First-principles data

thallium gallium selenide (TlGaSe2), atomically thin sheet | PBEsol | ⟨d_NN⟩: 2.575 Å | out-of-plane distance between the outermost atoms: 5.148 Å | unit-cell edge length a: 3.901 Å | ⟨d_NN⟩ (Tl site, 4-fold coordination): 2.650 Å
TiHfSi4 (Amm2, no. 38), +3% biaxial strain in the (001) plane, other dimensions held | PBE | ⟨d_NN⟩: 2.601 Å | shortest Si–neighbor distance in the first coordination shell: 2.451 Å | largest Si–ligand distance in the first coordination shell: 2.851 Å
α-quartz beryllium difluoride, +0.75% shear strain between [11-20] and [0001] | PBE | ⟨d_NN⟩: 1.564 Å | shortest F–neighbor distance in the first coordination shell: 1.563 Å | largest F–ligand distance in the first coordination shell: 1.567 Å
body-centered cubic columbium | PBEsol (remark: doubtful) | ⟨d_NN⟩: 2.829 Å | ⟨d_NN⟩ (Nb site, 8-fold coordination): 2.829 Å
W2RuAl5 (P4/mmm), +1.12% shear strain between [100] and [001] | PBEsol | ⟨d_NN⟩: 2.683 Å | shortest Al–neighbor distance in the first coordination shell: 2.683 Å | largest Al–ligand distance in the first coordination shell: 2.846 Å
CuGaO2 (R3m), +1% uniaxial strain along [1-100], other dimensions held | PBEsol | ⟨d_NN⟩: 1.903 Å | shortest Cu–neighbor distance in the first coordination shell: 1.953 Å | largest Cu–ligand distance in the first coordination shell: 1.959 Å
VTa2C3 (Immm, no. 71), +2.4% biaxial strain in the (001) plane, other dimensions held | r2SCAN | ⟨d_NN⟩: 2.202 Å | shortest V–neighbor distance in the first coordination shell: 2.197 Å | largest V–ligand distance in the first coordination shell: 2.246 Å
GaIn2Sc2N5 (R3m, no. 160), +1.5% biaxial strain in the (0001) plane, other dimensions held | LDA | ⟨d_NN⟩: 2.234 Å | shortest In–neighbor distance in the first coordination shell: 2.302 Å | largest In–ligand distance in the first coordination shell: 2.323 Å
PdPt3Si4 (Pm, no. 6), +3.6% biaxial strain in the (100) plane, other dimensions held | PBEsol | ⟨d_NN⟩: 2.442 Å | shortest Pd–neighbor distance in the first coordination shell: 2.443 Å | largest Pd–ligand distance in the first coordination shell: 3.022 Å
spinel nickel orthogermanate, +1.5% biaxial strain in the (001) plane, other dimensions held | r2SCAN | ⟨d_NN⟩: 1.875 Å | shortest Ge–neighbor distance in the first coordination shell: 1.800 Å | largest Ge–ligand distance in the first coordination shell: 1.800 Å
Hg2Pb3Te5 (C2/m, no. 12), +2.4% biaxial strain in the (100) plane, other dimensions held | PBEsol | ⟨d_NN⟩: 3.135 Å | shortest Pb–neighbor distance in the first coordination shell: 3.193 Å | largest Pb–ligand distance in the first coordination shell: 3.245 Å
Sn3CdO4, atomically thin sheet, +2% uniaxial strain in its plane, at right angles to a shortest lattice vector | PBEsol | ⟨d_NN⟩: 2.213 Å | out-of-plane distance between the outermost atoms: 2.228 Å | shortest Cd–neighbor distance in the first coordination shell: 2.193 Å | largest Cd–ligand distance in the first coordination shell: 2.193 Å | in-plane transverse strain: 0.008 %
ReSSe, atomically thin sheet, on the lattice of WSSe | PBEsol | ⟨d_NN⟩: 2.431 Å | out-of-plane distance between the outermost atoms: 3.253 Å | ⟨d_NN⟩ (Re site, 6-fold coordination): 2.468 Å
Ni3Hf2Si4 (Cmce, no. 64), +3% biaxial strain in the (001) plane, other dimensions held | PBE | ⟨d_NN⟩: 2.461 Å | shortest Si–neighbor distance in the first coordination shell: 2.342 Å | largest Si–ligand distance in the first coordination shell: 2.875 Å
HfTe5, sheet, -1.5% biaxial strain in its plane | r2SCAN | ⟨d_NN⟩: 2.887 Å | out-of-plane distance between the outermost atoms: 5.345 Å | shortest Hf–neighbor distance in the first coordination shell: 2.940 Å | largest Hf–ligand distance in the first coordination shell: 2.982 Å
NbTaAsP (P3m1, no. 156), +1.2% shear strain between [11-20] and [0001] | PBE | ⟨d_NN⟩: 2.552 Å | shortest As–neighbor distance in the first coordination shell: 2.619 Å | largest As–ligand distance in the first coordination shell: 2.655 Å